{"formula": "NaEuPS4", "sg": "P21/m, monoclinic", "xc": "r2SCAN", "me* [m₀]": 0.91}